ZrMoO5 (space group Pm) by PBE → shortest distance from Mo to its first shell of neighbours 1.773 Å, longest distance from Mo to its first shell of neighbours 2.226 Å
hafnium niobium molybdenum nitride (HfNb<sub>2</sub>MoN<sub>4</sub>) (space group Cm) by PBE → shortest distance from Mo to its first shell of neighbours 2.162 Å, longest distance from Mo to its first shell of neighbours 2.186 Å
SiMo<sub>4</sub>Ge<sub>7</sub> (space group Pm) by r2SCAN → shortest distance from Mo to its first shell of neighbours 2.544 Å, longest distance from Mo to its first shell of neighbours 2.879 Å
tungsten molybdenum oxide (WMoO<sub>6</sub>) (space group Imma), pressurized to 4.5 GPa by r2SCAN (remark: doubtful: two programs disagree under PBEsol) → shortest distance from Mo to its first shell of neighbours 1.722 Å
WMo3S4Te4 (space group Pm) by rev-vdW-DF2 → shortest distance from Mo to its first shell of neighbours 2.412 Å, longest distance from Mo to its first shell of neighbours 2.736 Å
molybdenum niobium titanium oxide (MoNbTi<sub>2</sub>O<sub>8</sub>) (space group C2/m) by PBEsol → shortest distance from Mo to its first shell of neighbours 1.986 Å, longest distance from Mo to its first shell of neighbours 2.029 Å
tantalum molybdenum sulfide (TaMoS<sub>4</sub>) (space group Pm) by PBE+D3(BJ) → shortest distance from Mo to its first shell of neighbours 2.415 Å, longest distance from Mo to its first shell of neighbours 2.421 Å
MoSeS (space group C2/m) by r2SCAN+D3(BJ) → shortest distance from Mo to its first shell of neighbours 2.395 Å, longest distance from Mo to its first shell of neighbours 2.530 Å
W<sub>3</sub>MoS<sub>6</sub>Te<sub>2</sub> (space group Pm) by r2SCAN+D3(BJ) → shortest distance from Mo to its first shell of neighbours 2.406 Å, longest distance from Mo to its first shell of neighbours 2.701 Å
Mo2Re2S5Se3 (space group Pm) by PBE+D3(BJ) → shortest distance from Mo to its first shell of neighbours 2.388 Å, longest distance from Mo to its first shell of neighbours 2.577 Å
tungsten molybdenum telluride (WMo<sub>3</sub>Te<sub>8</sub>) (space group Pm) by PBE+D3(BJ) → shortest distance from Mo to its first shell of neighbours 2.701 Å, longest distance from Mo to its first shell of neighbours 2.877 Å
WMo<sub>3</sub>S<sub>6</sub>Se<sub>2</sub> (space group Cm) by r2SCAN+D3(BJ) → shortest distance from Mo to its first shell of neighbours 2.395 Å, longest distance from Mo to its first shell of neighbours 2.524 Å